First-principles data

When V2TaNbO8 (space group C2/m) is calculated with LDA, the ΔEf is -2.9 eV/atom.